Relaxed structures from a DFT study of a Ga vacancy near the interface of pseudomorphic Al0.25Ga0.75N on GaN(0001)

They can include metastable forms and reference structures, such as a clean host or a free molecule. Learned potentials proposed many of the starting structures, and made any amorphous part.

A periodic cell (Al20Ga139N160, charge +3), relaxed in HSE06:
319
Lattice="12.7344 0 0 0 11.0283 0 0 0 25.7721" pbc="T T T"
N 0.019 1.837 0.72
N 3.202 1.838 0.669
N 6.386 1.848 0.69
N 9.568 1.84 0.662
N 1.613 4.592 0.715
N 4.806 4.588 0.687
N 7.975 4.593 0.676
N 11.161 4.59 0.708
N 0.019 7.349 0.673
N 6.386 7.35 0.664
N 3.204 7.351 0.713
N 9.565 7.352 0.715
N 1.612 10.106 0.716
N 4.792 10.107 0.716
N 7.976 10.106 0.715
N 11.156 10.104 0.719
Ga 4.79 0.925 1.346
Ga 7.98 0.924 1.344
Ga 3.207 3.669 1.347
Ga 9.567 3.669 1.345
Ga 4.797 6.429 1.346
Ga 7.97 6.431 1.347
Ga 1.615 0.919 1.355
Ga 11.155 0.92 1.352
Ga 0.02 3.673 1.364
Ga 6.389 3.676 1.356
Ga 1.605 6.434 1.354
Ga 11.168 6.432 1.352
Ga 0.018 9.182 1.354
Ga 3.2 9.188 1.366
Ga 6.383 9.184 1.356
Ga 9.566 9.191 1.369
N 1.607 0.92 3.3
N 4.788 0.922 3.293
N 7.97 0.922 3.29
N 11.149 0.921 3.297
N 0.011 3.677 3.305
N 3.199 3.675 3.293
N 6.381 3.677 3.296
N 9.559 3.675 3.29
N 1.602 6.434 3.299
N 4.79 6.431 3.292
N 7.967 6.43 3.291
N 11.154 6.433 3.296
N 0.011 9.188 3.299
N 3.196 9.189 3.307
N 6.378 9.186 3.299
N 9.56 9.189 3.307
Ga 0.011 1.837 3.94
Ga 3.197 1.839 3.944
Ga 6.379 1.839 3.941
Ga 9.559 1.839 3.942
Ga 1.605 4.595 3.94
Ga 4.787 4.595 3.942
Ga 7.97 4.595 3.943
Ga 11.151 4.595 3.94
Ga 3.196 7.35 3.941
Ga 6.377 7.349 3.943
Ga 9.56 7.35 3.941
Ga 0.011 7.352 3.943
Ga 1.602 10.11 3.942
Ga 4.787 10.112 3.94
Ga 7.968 10.112 3.941
Ga 11.154 10.11 3.941
N 0.004 1.839 5.89
N 3.19 1.841 5.896
N 6.372 1.842 5.893
N 9.553 1.841 5.894
N 1.598 4.595 5.892
N 4.782 4.595 5.894
N 7.962 4.596 5.894
N 11.144 4.595 5.891
N 0.004 7.353 5.892
N 3.19 7.352 5.892
N 6.372 7.351 5.895
N 9.553 7.352 5.892
N 1.596 10.111 5.892
N 4.78 10.114 5.892
N 7.963 10.114 5.892
N 11.147 10.111 5.891
Ga 1.594 0.92 6.525
Ga 4.781 0.922 6.531
Ga 7.961 0.922 6.531
Ga 11.146 0.92 6.525
Ga 0.003 3.677 6.525
Ga 3.188 3.679 6.531
Ga 6.371 3.678 6.534
Ga 9.553 3.679 6.531
Ga 1.595 6.434 6.525
Ga 4.779 6.432 6.53
Ga 7.963 6.432 6.531
Ga 11.146 6.434 6.525
Ga 0.003 9.192 6.526
Ga 3.187 9.192 6.524
Ga 6.371 9.193 6.523
Ga 9.555 9.192 6.525
N 1.587 0.923 8.482
N 4.777 0.925 8.492
N 7.953 0.925 8.492
N 11.14 0.923 8.482
N 3.183 3.682 8.493
N 6.364 3.679 8.5
N 9.544 3.681 8.492
N 12.73 3.678 8.484
N 1.587 6.436 8.481
N 4.772 6.431 8.491
N 7.957 6.431 8.491
N 11.14 6.435 8.48
N 3.18 9.194 8.483
N 6.365 9.194 8.479
N 9.549 9.194 8.483
N 12.731 9.193 8.482
Ga 3.177 1.84 9.107
Ga 6.365 1.843 9.128
Ga 9.551 1.84 9.109
Ga 12.73 1.841 9.113
Ga 1.585 4.6 9.11
Ga 4.773 4.596 9.126
Ga 7.954 4.597 9.126
Ga 11.14 4.601 9.11
Ga 3.176 7.355 9.107
Ga 6.364 7.357 9.104
Ga 9.552 7.355 9.109
Ga 12.729 7.356 9.11
Ga 1.586 10.113 9.109
Ga 4.773 10.11 9.107
Ga 7.956 10.111 9.108
Ga 11.142 10.114 9.112
N 3.169 1.84 11.069
N 6.36 1.848 11.115
N 9.546 1.841 11.071
N 12.722 1.843 11.079
N 1.577 4.602 11.075
N 4.769 4.596 11.112
N 7.945 4.596 11.111
N 11.131 4.602 11.074
N 3.168 7.355 11.07
N 6.358 7.362 11.064
N 9.549 7.354 11.071
N 12.722 7.355 11.071
N 1.577 10.115 11.073
N 4.768 10.112 11.07
N 7.95 10.113 11.072
N 11.138 10.118 11.076
Ga 1.577 0.922 11.698
Ga 4.751 0.916 11.687
Ga 7.968 0.915 11.694
Ga 11.133 0.923 11.707
Ga 3.155 3.673 11.688
Ga 6.358 3.682 11.727
Ga 9.554 3.673 11.695
Ga 12.718 3.682 11.695
Ga 1.575 6.44 11.7
Ga 11.136 6.436 11.706
Ga 4.764 6.456 11.684
Ga 7.951 6.456 11.687
Ga 3.169 9.196 11.682
Ga 6.359 9.197 11.695
Ga 9.547 9.194 11.686
Ga 12.723 9.191 11.7
N 3.162 9.199 13.641
N 9.546 9.196 13.641
N 1.601 0.942 13.67
N 4.715 0.928 13.662
N 7.996 0.928 13.673
N 11.095 0.946 13.684
N 3.139 3.642 13.663
N 9.549 3.641 13.67
N 12.705 3.682 13.661
N 11.158 6.443 13.681
N 1.542 6.454 13.673
N 4.782 6.481 13.655
N 7.921 6.483 13.652
N 6.354 9.167 13.665
N 12.718 9.158 13.671
N 6.349 3.685 13.821
Ga 6.354 1.751 14.214
Ga 4.673 4.651 14.207
Ga 8.024 4.662 14.226
Al 3.156 1.838 14.255
Al 9.544 1.848 14.279
Ga 12.719 1.844 14.279
Ga 1.548 4.604 14.277
Ga 11.125 4.597 14.303
Ga 3.151 7.373 14.267
Al 6.354 7.367 14.255
Ga 9.55 7.37 14.282
Al 12.714 7.357 14.265
Ga 1.571 10.116 14.269
Ga 4.753 10.097 14.268
Ga 7.958 10.092 14.272
Ga 11.131 10.114 14.274
Al 6.344 3.691 16.135
N 6.342 7.361 16.147
N 3.168 1.846 16.163
N 6.356 1.853 16.231
N 9.527 1.867 16.207
N 12.718 1.882 16.248
N 4.751 4.601 16.222
N 7.917 4.617 16.221
N 3.158 7.395 16.236
N 9.542 7.394 16.232
N 12.711 7.352 16.17
N 1.604 10.102 16.236
N 4.729 10.1 16.237
N 7.978 10.088 16.242
N 11.1 10.105 16.24
N 1.521 4.581 16.251
N 11.104 4.564 16.302
Ga 1.577 0.926 16.83
Ga 4.745 0.925 16.805
Ga 7.96 0.907 16.814
Ga 11.13 0.927 16.831
Ga 3.145 3.671 16.804
Al 12.691 3.676 16.843
Ga 1.561 6.446 16.828
Ga 11.122 6.446 16.843
Ga 4.767 6.465 16.8
Al 3.161 9.201 16.813
Ga 6.351 9.182 16.829
Al 9.549 9.187 16.83
Ga 12.72 9.187 16.828
Ga 9.454 3.69 16.874
Ga 7.93 6.473 16.898
N 12.672 3.677 18.747
N 3.161 9.211 18.715
N 9.587 9.207 18.728
N 8.008 0.897 18.791
N 11.12 0.949 18.797
N 1.626 0.956 18.798
N 4.738 0.963 18.781
N 3.164 3.646 18.782
N 11.165 6.449 18.813
N 1.548 6.455 18.799
N 4.79 6.486 18.776
N 7.915 6.59 18.767
N 0.005 9.156 18.794
N 6.332 9.182 18.8
N 9.373 3.651 19.015
Ga 0.003 1.847 19.417
Al 3.173 1.845 19.41
Ga 1.514 4.606 19.402
Ga 9.512 7.342 19.363
Ga 3.138 7.409 19.397
Al 6.4 7.353 19.37
Al 12.723 7.363 19.404
Ga 7.985 10.015 19.391
Ga 1.582 10.122 19.403
Ga 4.735 10.077 19.396
Ga 11.156 10.099 19.4
Ga 6.388 1.49 19.498
Al 9.567 1.722 19.454
Ga 11.142 4.641 19.468
Ga 4.475 4.794 19.481
N 8.148 3.895 19.641
N 8.095 4.095 20.887
N 3.201 1.837 21.29
N 9.604 1.755 21.317
N 4.847 4.573 21.313
N 0.022 7.345 21.294
N 6.365 7.36 21.281
N 6.373 1.805 21.351
N 0.027 1.874 21.37
N 1.597 4.574 21.353
N 11.242 4.584 21.393
N 3.203 7.381 21.352
N 9.598 7.402 21.352
N 1.641 10.088 21.358
N 4.736 10.088 21.352
N 8.008 10.065 21.356
N 11.154 10.079 21.358
Al 6.354 3.601 21.875
Ga 1.614 0.91 21.984
Ga 4.736 0.894 22.004
Ga 8.017 0.875 22.013
Ga 11.205 0.88 22.002
Ga 3.184 3.642 21.992
Ga 9.726 3.571 21.974
Al 0.058 3.665 21.995
Ga 1.6 6.436 21.981
Ga 11.188 6.447 22.001
Ga 4.798 6.461 21.995
Ga 7.978 6.776 22.04
Ga 0.032 9.168 21.983
Al 3.184 9.182 21.982
Ga 6.354 9.222 21.978
Al 9.604 9.217 21.975
N 6.419 3.681 23.752
N 1.652 0.935 23.927
N 4.763 0.938 23.929
N 8.016 0.928 23.932
N 11.139 0.931 23.937
N 3.219 3.634 23.919
N 9.574 3.631 23.887
N 0.033 3.67 23.872
N 1.58 6.447 23.924
N 4.83 6.446 23.918
N 7.946 6.451 23.898
N 11.201 6.451 23.936
N 0.023 9.146 23.929
N 6.384 9.146 23.918
N 3.205 9.185 23.863
N 9.571 9.187 23.859
Ga 6.393 1.844 24.526
Ga 4.817 4.585 24.521
Ga 7.984 4.58 24.513
Ga 11.183 4.592 24.546
Ga 3.196 7.356 24.549
Ga 1.617 10.103 24.55
Ga 0.03 1.838 24.557
Al 3.202 1.834 24.56
Al 9.579 1.825 24.553
Ga 1.615 4.594 24.553
Al 0.029 7.352 24.559
Al 6.368 7.356 24.561
Ga 9.598 7.365 24.562
Ga 4.784 10.101 24.555
Ga 7.984 10.093 24.555
Ga 11.166 10.1 24.556

A periodic cell (Al20Ga139N160, charge +3), relaxed in HSE06:
319
Lattice="12.7344 0 0 0 11.0283 0 0 0 25.7721" pbc="T T T"
N 0.009 1.853 0.713
N 3.194 1.851 0.67
N 6.378 1.866 0.691
N 9.56 1.853 0.667
N 1.601 4.607 0.717
N 4.796 4.605 0.693
N 7.968 4.607 0.679
N 11.153 4.605 0.716
N 0.009 7.364 0.674
N 3.193 7.369 0.719
N 6.38 7.367 0.663
N 9.556 7.366 0.709
N 1.603 10.122 0.715
N 4.783 10.127 0.718
N 7.968 10.126 0.719
N 11.149 10.121 0.717
Ga 4.782 0.941 1.349
Ga 3.198 3.683 1.348
Ga 9.558 3.684 1.349
Ga 4.791 6.448 1.346
Ga 7.963 6.448 1.347
Ga 1.607 0.933 1.353
Ga 7.969 0.94 1.35
Ga 11.149 0.934 1.354
Ga 0.013 3.685 1.369
Ga 6.38 3.693 1.359
Ga 1.596 6.449 1.357
Ga 11.156 6.451 1.354
Ga 0.01 9.197 1.354
Ga 3.192 9.206 1.369
Ga 6.375 9.199 1.354
Ga 9.559 9.204 1.366
N 1.602 0.928 3.299
N 4.785 0.93 3.295
N 7.966 0.93 3.295
N 11.146 0.928 3.298
N 0.007 3.683 3.307
N 3.195 3.683 3.294
N 6.377 3.685 3.299
N 9.555 3.682 3.293
N 1.598 6.441 3.301
N 4.786 6.439 3.293
N 7.963 6.438 3.292
N 11.15 6.441 3.297
N 0.007 9.196 3.299
N 3.192 9.198 3.308
N 6.374 9.194 3.299
N 9.556 9.196 3.305
Ga 0.007 1.843 3.942
Ga 3.193 1.846 3.945
Ga 6.375 1.847 3.944
Ga 9.556 1.846 3.945
Ga 1.602 4.602 3.942
Ga 4.784 4.602 3.942
Ga 7.967 4.602 3.945
Ga 11.148 4.602 3.941
Ga 0.007 7.359 3.944
Ga 3.193 7.357 3.942
Ga 6.374 7.357 3.945
Ga 9.556 7.357 3.941
Ga 1.598 10.116 3.942
Ga 4.784 10.119 3.942
Ga 7.965 10.118 3.941
Ga 11.15 10.116 3.941
N 0.005 1.838 5.891
N 3.191 1.84 5.897
N 6.373 1.841 5.896
N 9.554 1.84 5.896
N 1.6 4.595 5.894
N 4.783 4.595 5.895
N 7.963 4.595 5.896
N 11.145 4.595 5.892
N 0.005 7.352 5.893
N 3.192 7.351 5.894
N 6.373 7.351 5.896
N 9.553 7.351 5.893
N 1.597 10.109 5.893
N 4.782 10.113 5.894
N 7.963 10.112 5.893
N 11.147 10.109 5.891
Ga 1.597 0.918 6.526
Ga 4.783 0.92 6.532
Ga 7.962 0.919 6.533
Ga 11.148 0.918 6.526
Ga 0.005 3.675 6.525
Ga 3.191 3.678 6.532
Ga 6.372 3.676 6.536
Ga 9.555 3.677 6.532
Ga 1.597 6.433 6.526
Ga 4.78 6.431 6.533
Ga 7.964 6.431 6.533
Ga 11.147 6.433 6.526
Ga 0.004 9.19 6.527
Ga 3.189 9.19 6.526
Ga 6.373 9.191 6.526
Ga 9.555 9.19 6.526
N 1.595 0.913 8.481
N 4.783 0.914 8.494
N 7.958 0.913 8.494
N 11.146 0.911 8.481
N 0.003 3.67 8.483
N 3.191 3.673 8.493
N 6.37 3.67 8.501
N 9.55 3.672 8.492
N 1.594 6.428 8.483
N 4.778 6.423 8.494
N 7.962 6.422 8.493
N 11.145 6.428 8.481
N 0.002 9.184 8.483
N 3.187 9.184 8.486
N 6.371 9.183 8.483
N 9.553 9.183 8.485
Ga 0.002 1.83 9.109
Ga 3.183 1.83 9.107
Ga 6.371 1.833 9.127
Ga 9.557 1.829 9.107
Ga 1.593 4.591 9.108
Ga 4.78 4.588 9.129
Ga 7.961 4.587 9.128
Ga 11.147 4.592 9.109
Ga 0.001 7.346 9.111
Ga 3.183 7.345 9.111
Ga 6.37 7.347 9.11
Ga 9.557 7.345 9.111
Ga 1.592 10.103 9.111
Ga 4.78 10.099 9.111
Ga 7.962 10.098 9.113
Ga 11.146 10.102 9.113
N 0 1.823 11.071
N 3.18 1.824 11.068
N 6.369 1.83 11.114
N 9.557 1.821 11.066
N 1.592 4.587 11.072
N 4.783 4.582 11.116
N 7.956 4.58 11.112
N 11.145 4.588 11.071
N 3.181 7.338 11.076
N 6.369 7.343 11.073
N 9.554 7.336 11.075
N 12.732 7.339 11.072
N 1.587 10.098 11.074
N 4.78 10.092 11.076
N 7.96 10.09 11.079
N 11.144 10.094 11.076
Ga 1.587 0.905 11.699
Ga 4.761 0.898 11.687
Ga 7.978 0.895 11.688
Ga 11.147 0.901 11.7
Ga -0.001 3.662 11.685
Ga 3.169 3.656 11.688
Ga 6.371 3.663 11.728
Ga 9.569 3.653 11.688
Ga 1.585 6.423 11.699
Ga 4.776 6.439 11.694
Ga 7.961 6.435 11.695
Ga 11.144 6.422 11.707
Ga -0.001 9.174 11.703
Ga 3.178 9.179 11.686
Ga 6.369 9.175 11.706
Ga 9.557 9.171 11.696
N -0.001 3.654 13.641
N 3.173 9.177 13.645
N 1.617 0.92 13.669
N 4.728 0.901 13.662
N 8.007 0.896 13.66
N 11.117 0.91 13.668
N 3.163 3.62 13.662
N 9.576 3.612 13.653
N 1.554 6.433 13.672
N 7.932 6.448 13.671
N 11.163 6.433 13.681
N 4.8 6.46 13.674
N 6.367 9.132 13.686
N 12.731 9.137 13.673
N 9.556 9.159 13.661
N 6.369 3.656 13.822
Ga 6.37 1.721 14.208
Ga 4.695 4.625 14.214
Ga 8.054 4.616 14.226
Al 3.171 1.816 14.255
Al 9.565 1.812 14.26
Ga 12.73 1.82 14.275
Ga 1.569 4.58 14.271
Ga 11.158 4.575 14.283
Al 6.374 7.334 14.278
Ga 9.553 7.333 14.303
Al 12.725 7.337 14.266
Ga 3.16 7.351 14.27
Ga 1.581 10.096 14.272
Ga 4.763 10.073 14.27
Ga 7.972 10.071 14.277
Ga 11.143 10.088 14.283
Al 6.373 3.65 16.135
N 3.185 1.823 16.163
N 6.37 1.816 16.223
N 9.552 1.805 16.15
N 12.729 1.851 16.241
N 7.962 4.545 16.221
N 1.562 4.56 16.239
N 4.786 4.577 16.231
N 11.177 4.558 16.233
N 6.38 7.312 16.208
N 12.721 7.332 16.171
N 3.174 7.376 16.241
N 1.614 10.079 16.239
N 4.745 10.069 16.243
N 7.991 10.06 16.248
N 9.509 7.327 16.301
N 11.1 10.054 16.25
Ga 1.588 0.907 16.831
Ga 4.76 0.901 16.803
Ga 7.991 0.895 16.805
Ga 11.133 0.893 16.838
Ga 3.173 3.65 16.806
Al 12.728 3.654 16.829
Ga 1.57 6.421 16.824
Ga 4.765 6.436 16.813
Ga 11.146 6.4 16.844
Al 9.546 9.146 16.842
Al 3.169 9.182 16.818
Ga 6.37 9.167 16.825
Ga 12.729 9.161 16.835
Ga 9.573 3.623 16.9
Ga 7.929 6.339 16.873
N 0.029 3.659 18.726
N 9.54 9.115 18.747
N 3.171 9.207 18.72
N 1.639 0.941 18.796
N 4.753 0.946 18.781
N 8.022 0.899 18.782
N 11.124 0.875 18.803
N 3.209 3.637 18.781
N 9.659 3.55 18.769
N 1.555 6.443 18.795
N 11.172 6.424 18.814
N 4.777 6.491 18.792
N 0.008 9.129 18.801
N 6.369 9.153 18.799
N 7.847 6.288 19.014
Al 3.18 1.84 19.407
Ga 12.728 1.833 19.388
Al 9.591 1.853 19.372
Ga 11.119 4.541 19.363
Ga 1.542 4.593 19.398
Al 12.728 7.338 19.405
Ga 3.115 7.412 19.407
Ga 8.001 10.048 19.414
Ga 1.578 10.118 19.402
Ga 4.741 10.08 19.402
Ga 11.148 10.069 19.4
Ga 6.404 1.495 19.484
Ga 4.494 4.786 19.502
Ga 9.602 7.314 19.468
Al 6.277 7.413 19.454
N 7.445 5.104 19.642
N 7.591 4.96 20.887
N 9.567 1.828 21.284
N 3.187 1.863 21.288
N 6.387 1.912 21.319
N 0.007 7.357 21.295
N 6.322 7.442 21.316
N 0.009 1.89 21.356
N 1.578 4.599 21.353
N 4.76 4.62 21.354
N 11.216 4.6 21.352
N 3.177 7.421 21.358
N 9.589 7.431 21.393
N 1.624 10.106 21.358
N 4.736 10.137 21.352
N 7.997 10.117 21.367
N 11.126 10.088 21.36
Al 6.3 3.703 21.881
Ga 1.599 0.93 21.976
Ga 4.736 0.948 21.994
Ga 8.004 0.936 22.002
Ga 11.187 0.889 21.975
Ga 9.865 3.513 22.044
Al 0.052 3.686 21.972
Ga 3.149 3.667 22.006
Ga 1.585 6.457 21.987
Ga 4.761 6.508 22.018
Ga 11.178 6.454 22.002
Ga 7.954 6.632 21.976
Ga 0.014 9.182 21.982
Al 3.176 9.221 21.984
Al 9.574 9.232 21.997
Ga 6.352 9.26 22.003
N 6.4 3.717 23.756
N 1.639 0.957 23.922
N 4.757 0.97 23.92
N 8.001 0.962 23.924
N 11.119 0.955 23.92
N 0.014 3.692 23.858
N 3.198 3.654 23.931
N 9.564 3.654 23.901
N 1.568 6.469 23.929
N 4.814 6.477 23.935
N 7.93 6.472 23.888
N 11.188 6.47 23.937
N 0.01 9.166 23.928
N 3.196 9.213 23.865
N 6.373 9.181 23.934
N 9.556 9.214 23.874
Ga 0.015 1.858 24.547
Ga 6.381 1.878 24.525
Ga 4.796 4.614 24.529
Ga 7.961 4.62 24.517
Ga 9.568 7.381 24.548
Ga 1.604 10.125 24.548
Al 9.563 1.835 24.564
Al 3.189 1.855 24.559
Ga 1.598 4.614 24.556
Ga 11.183 4.624 24.563
Al 0.015 7.373 24.561
Ga 3.182 7.384 24.558
Al 6.37 7.38 24.555
Ga 4.775 10.13 24.557
Ga 7.971 10.124 24.559
Ga 11.153 10.12 24.553

A periodic cell (Al20Ga139N160, charge +2, net moment 1 μB), relaxed in HSE06:
319
Lattice="12.7344 0 0 0 11.0283 0 0 0 25.7721" pbc="T T T"
N 6.395 7.331 0.636
N 0.02 1.826 0.721
N 3.203 1.826 0.671
N 6.386 1.833 0.697
N 9.569 1.824 0.669
N 1.613 4.582 0.715
N 4.805 4.577 0.691
N 7.976 4.579 0.687
N 11.163 4.579 0.71
N 0.02 7.339 0.67
N 3.206 7.34 0.71
N 9.56 7.335 0.687
N 1.613 10.095 0.715
N 4.795 10.093 0.711
N 7.977 10.092 0.711
N 11.157 10.091 0.716
Ga 1.616 0.909 1.349
Ga 4.792 0.91 1.34
Ga 7.98 0.908 1.339
Ga 11.155 0.906 1.346
Ga 3.208 3.659 1.341
Ga 9.569 3.657 1.339
Ga 1.606 6.425 1.345
Ga 4.806 6.421 1.329
Ga 7.972 6.419 1.334
Ga 11.161 6.424 1.334
Ga 0.018 9.171 1.345
Ga 6.386 9.163 1.335
Ga 9.566 9.17 1.349
Ga 0.02 3.664 1.358
Ga 6.389 3.664 1.352
Ga 3.202 9.177 1.357
N 1.607 0.913 3.299
N 4.788 0.913 3.292
N 7.971 0.912 3.291
N 11.151 0.912 3.296
N 0.012 3.669 3.304
N 3.199 3.667 3.293
N 6.381 3.668 3.297
N 9.56 3.666 3.29
N 1.603 6.426 3.295
N 4.792 6.424 3.284
N 7.968 6.423 3.286
N 11.153 6.427 3.288
N 0.012 9.181 3.295
N 3.196 9.182 3.303
N 6.379 9.175 3.288
N 9.561 9.178 3.297
Ga 0.011 1.829 3.934
Ga 3.197 1.831 3.938
Ga 6.379 1.83 3.934
Ga 9.56 1.83 3.936
Ga 1.606 4.588 3.934
Ga 4.788 4.589 3.934
Ga 7.971 4.588 3.935
Ga 11.152 4.589 3.931
Ga 0.01 7.344 3.934
Ga 3.198 7.342 3.931
Ga 6.379 7.341 3.935
Ga 9.56 7.342 3.932
Ga 1.602 10.102 3.935
Ga 4.789 10.102 3.931
Ga 7.969 10.101 3.929
Ga 11.153 10.1 3.932
N 0.004 1.835 5.888
N 3.19 1.837 5.894
N 6.372 1.837 5.891
N 9.554 1.837 5.892
N 1.598 4.592 5.89
N 4.782 4.592 5.891
N 7.963 4.592 5.891
N 11.145 4.592 5.888
N 0.004 7.349 5.887
N 3.191 7.348 5.888
N 6.372 7.347 5.891
N 9.553 7.348 5.888
N 1.596 10.107 5.889
N 4.782 10.109 5.888
N 7.963 10.108 5.886
N 11.147 10.106 5.887
Ga 1.595 0.917 6.522
Ga 4.782 0.918 6.526
Ga 7.962 0.918 6.525
Ga 11.147 0.916 6.521
Ga 0.003 3.674 6.521
Ga 3.189 3.676 6.527
Ga 6.371 3.674 6.528
Ga 9.554 3.675 6.526
Ga 1.595 6.431 6.52
Ga 4.779 6.429 6.526
Ga 7.964 6.429 6.526
Ga 11.146 6.431 6.52
Ga 0.003 9.188 6.521
Ga 3.188 9.188 6.519
Ga 6.372 9.189 6.518
Ga 9.555 9.188 6.52
N 1.587 0.923 8.481
N 4.777 0.925 8.489
N 7.953 0.925 8.488
N 11.14 0.923 8.48
N 3.183 3.682 8.49
N 6.364 3.679 8.496
N 9.545 3.681 8.488
N 12.73 3.679 8.482
N 1.587 6.436 8.479
N 4.772 6.432 8.488
N 7.958 6.432 8.488
N 11.141 6.436 8.478
N 3.18 9.194 8.48
N 6.365 9.194 8.476
N 9.549 9.194 8.481
N 12.731 9.193 8.48
Ga 3.177 1.84 9.106
Ga 6.365 1.843 9.125
Ga 9.55 1.841 9.108
Ga 12.729 1.841 9.114
Ga 1.585 4.601 9.11
Ga 4.773 4.597 9.124
Ga 7.955 4.597 9.124
Ga 11.139 4.601 9.109
Ga 3.176 7.356 9.106
Ga 6.365 7.358 9.103
Ga 9.552 7.355 9.108
Ga 12.73 7.356 9.109
Ga 1.586 10.114 9.109
Ga 4.773 10.111 9.105
Ga 7.956 10.112 9.107
Ga 11.142 10.115 9.111
N 3.169 1.844 11.068
N 9.546 1.847 11.069
N 12.722 1.847 11.079
N 6.36 1.851 11.11
N 1.576 4.606 11.075
N 4.768 4.6 11.107
N 7.945 4.601 11.105
N 11.13 4.606 11.072
N 3.168 7.359 11.068
N 6.358 7.366 11.062
N 9.549 7.359 11.07
N 12.722 7.36 11.07
N 1.577 10.12 11.072
N 4.767 10.117 11.068
N 7.95 10.119 11.07
N 11.138 10.124 11.074
Ga 1.576 0.927 11.703
Ga 4.752 0.922 11.69
Ga 7.968 0.922 11.699
Ga 11.132 0.93 11.712
Ga 3.155 3.678 11.691
Ga 6.358 3.687 11.728
Ga 9.553 3.678 11.698
Ga 12.717 3.686 11.7
Ga 1.575 6.444 11.703
Ga 11.136 6.439 11.709
Ga 4.764 6.459 11.686
Ga 7.951 6.459 11.689
Ga 3.169 9.201 11.685
Ga 6.359 9.202 11.696
Ga 9.547 9.2 11.688
Ga 12.723 9.196 11.703
N 3.162 9.208 13.642
N 9.546 9.206 13.64
N 4.716 0.939 13.662
N 7.996 0.94 13.675
N 1.6 0.951 13.672
N 11.093 0.957 13.686
N 3.139 3.65 13.664
N 9.547 3.651 13.669
N 12.702 3.69 13.663
N 1.542 6.462 13.673
N 4.781 6.487 13.654
N 7.921 6.489 13.652
N 11.159 6.45 13.68
N 6.354 9.176 13.663
N 12.718 9.167 13.671
N 6.35 3.694 13.801
Ga 6.355 1.768 14.223
Ga 4.678 4.655 14.213
Ga 8.02 4.667 14.237
Al 3.157 1.846 14.263
Al 9.542 1.862 14.294
Ga 12.716 1.853 14.29
Ga 1.547 4.612 14.285
Ga 11.121 4.604 14.315
Ga 3.151 7.381 14.273
Al 6.354 7.376 14.257
Ga 9.55 7.379 14.284
Al 12.714 7.366 14.27
Ga 1.571 10.124 14.277
Ga 4.754 10.108 14.275
Ga 7.957 10.103 14.278
Ga 11.13 10.126 14.282
N 6.338 7.374 16.143
N 3.168 1.857 16.168
N 6.357 1.867 16.233
N 9.523 1.89 16.218
Al 6.344 3.703 16.176
N 4.749 4.609 16.222
N 7.913 4.631 16.227
N 3.159 7.407 16.237
N 9.546 7.408 16.227
N 12.712 7.365 16.17
N 1.604 10.113 16.239
N 4.729 10.115 16.239
N 7.978 10.102 16.24
N 11.1 10.121 16.242
N 12.716 1.893 16.254
N 1.518 4.591 16.255
N 11.097 4.575 16.307
Ga 1.576 0.938 16.842
Ga 4.748 0.939 16.823
Ga 7.963 0.92 16.831
Ga 3.142 3.681 16.818
Ga 1.56 6.457 16.837
Ga 4.767 6.475 16.807
Al 3.163 9.214 16.823
Ga 6.352 9.193 16.838
Al 9.549 9.201 16.837
Ga 12.717 9.2 16.839
Ga 11.122 0.944 16.852
Ga 9.444 3.712 16.929
Al 12.684 3.689 16.858
Ga 7.931 6.492 16.901
Ga 11.123 6.457 16.852
N 3.169 9.226 18.721
N 9.589 9.227 18.725
N 8.009 0.91 18.793
N 1.627 0.967 18.805
N 4.757 0.993 18.794
N 11.105 0.973 18.812
N 3.163 3.658 18.789
N 12.661 3.692 18.756
N 1.551 6.466 18.801
N 4.79 6.487 18.772
N 11.173 6.464 18.809
N 7.92 6.636 18.757
N 0.003 9.172 18.799
N 6.331 9.196 18.798
N 9.351 3.683 19.064
Al 3.179 1.855 19.419
Ga 12.728 1.86 19.427
Ga 1.506 4.615 19.412
Ga 3.144 7.417 19.402
Al 6.397 7.366 19.375
Ga 9.526 7.362 19.37
Al 12.723 7.372 19.409
Ga 7.985 10.033 19.397
Ga 1.584 10.131 19.411
Ga 4.749 10.099 19.411
Ga 11.147 10.12 19.413
Ga 6.416 1.561 19.514
Al 9.544 1.784 19.472
Ga 11.101 4.651 19.478
Ga 4.487 4.795 19.498
N 8.084 3.966 19.707
N 8.073 4.365 21.079
N 3.205 1.829 21.297
N 9.591 1.77 21.334
N 4.853 4.558 21.326
N 0.026 7.342 21.295
N 6.383 7.327 21.27
N 9.592 7.374 21.341
N 6.386 1.819 21.372
N 0.024 1.865 21.378
N 1.595 4.567 21.36
N 11.228 4.57 21.403
N 3.206 7.377 21.353
N 1.643 10.084 21.363
N 4.756 10.077 21.361
N 8.009 10.062 21.354
N 11.138 10.069 21.367
Ga 8 6.421 21.838
Al 6.416 3.628 21.896
Ga 1.615 0.908 21.985
Ga 4.756 0.89 22.004
Ga 8.016 0.869 22.016
Ga 11.184 0.879 22.002
Ga 3.194 3.638 21.994
Ga 9.663 3.593 21.99
Al 0.044 3.661 21.996
Ga 1.602 6.432 21.981
Ga 11.18 6.438 21.987
Ga 4.814 6.454 21.984
Ga 0.024 9.166 21.981
Al 3.195 9.18 21.98
Ga 6.388 9.16 21.969
Al 9.578 9.167 21.969
N 6.412 3.664 23.783
N 7.949 6.397 23.821
N 1.653 0.925 23.931
N 4.764 0.923 23.934
N 8.016 0.914 23.94
N 11.138 0.916 23.942
N 3.217 3.622 23.924
N 9.58 3.612 23.916
N 0.034 3.659 23.876
N 1.582 6.438 23.926
N 4.83 6.432 23.913
N 11.203 6.438 23.93
N 0.024 9.135 23.929
N 6.389 9.127 23.914
N 3.206 9.174 23.863
N 9.569 9.169 23.857
Ga 6.394 1.833 24.527
Ga 1.615 4.582 24.548
Ga 4.82 4.573 24.519
Ga 7.985 4.572 24.517
Ga 11.18 4.58 24.54
Ga 3.204 7.343 24.541
Al 6.402 7.32 24.509
Ga 9.564 7.328 24.507
Ga 1.618 10.091 24.544
Ga 4.795 10.082 24.543
Ga 7.985 10.076 24.544
Ga 11.159 10.081 24.545
Ga 0.027 1.826 24.552
Al 3.205 1.821 24.556
Al 9.58 1.813 24.555
Al 0.024 7.34 24.551
